Computed values

α-cristobalite SiO$_{2}$(101) slab terminated with chlorine at 4.9 atoms/nm², reaction Cl* + MoOCl4 → MoOCl5* (bound by one of its O in the place of that Cl), slab cell with a surface area of 1.63 nm² by r2SCAN+rVV10 => Mo–Cl separation at the saddle point for the bond that forms 2.60 Å, O–Si separation at the saddle point for the bond that forms 2.00 Å, d$_{TS}$(Cl–Si) of the bond cleaved in the reaction 2.21 Å, lower bound on the saddle-point imaginary frequency 62 cm⁻¹